Q: What does PBEsol give for neutral N in an interstitial position in Sn<sub>3</sub>PtSr<sub>3</sub> [P-1, no. 2] (supercell of 28 atoms)?
A: The mean density of states in a window of roughly ±0.4 eV centred on E<sub>F</sub> is 0.443 states/eV per atom.

Q: What does r2SCAN give for VHfTi<sub>8</sub>Ge<sub>6</sub> [I-42m, no. 121]?
A: The theoretical density is 6.796 g cm⁻³, the avg. NN distance r<sub>NN</sub> is 2.614 angstrom, the a-axis length is 10.02 angstrom, the c lattice constant is 5.105 angstrom, the average distance between V and its 6 nearest neighbours is 2.581 angstrom and the average distance between Hf and its 6 nearest neighbours is 2.635 angstrom.

Task: estimate the r2SCAN result for CuPdTe<sub>4</sub> [P2/m, no. 10].
Answer: a-axis length 5.282 angstrom, b 4.006 angstrom and c lattice constant 7.133 angstrom

Task: estimate the r2SCAN result for IrSrSi<sub>2</sub>Ge [Fmm2, no. 42].
Answer: mean nearest-neighbor distance d<sub>NN</sub>(Si) 2.386 angstrom

Task: estimate the OFR2 result for a C atom occupying an O lattice site (next to 2 Ga and 1 Ir) in GaIrO<sub>4</sub> [I4<sub>1</sub>md, no. 109] (12.5% C doping).
Answer: mean density of states in a window of roughly ±0.4 eV centred on E<sub>F</sub> 0.376 states/eV per atom

Q: What does PBEsol give for the (100) surface of TiSiSb [P4/nmm] (7.2 Å film)?
A: The γ<sub>surf</sub> is 1.61 J/m2.

Q: What does r2SCAN give for LaNiZn [P-62m]?
A: The mean density of states in a window of roughly ±0.4 eV centred on E<sub>F</sub> is 0.652 states/eV per atom.

Task: estimate the EAM (force field) result for Co2CuAl4 [I4/mmm].
Answer: shear modulus (VRH average) 31.96 GPa, Young's modulus (Voigt–Reuss–Hill average) 85.92 GPa, C<sub>11</sub> 121.2 GPa, C<sub>12</sub> 71.45 GPa, C<sub>13</sub> 83.20 GPa and C<sub>33</sub> 108.3 GPa

Q: What does HSE06 give for MoKCs<sub>2</sub>Br<sub>3</sub>Cl<sub>3</sub> [Fmm2, no. 42] (remark: doubtful)?
A: The conduction-band effective mass is 0.77 mₑ.

Q: What does TASK give for Sr2Ag2ZrS5 [C2/m]?
A: The conduction-band effective mass is 0.58 mₑ.

Q: What does HSE06 give for neutral Ni on the Ga site (12-fold site) in Ga<sub>5</sub>NiU [P4/mmm, no. 123] (supercell of 28 atoms) (remark: not the ground state; doubtful)?
A: The total magnetic moment per cell is 9.977 Bohr magnetons.

Q: What does r²SCAN+SOC give for a neutral Sr self-interstitial in ordered Ba<sub>0.5</sub>Sr<sub>2.5</sub>Mg<sub>2</sub> [P4/mmm, no. 123] (supercell of 40 atoms)?
A: The mean density of states in a window of roughly ±0.4 eV centred on E<sub>F</sub> is 0.966 states/eV per atom.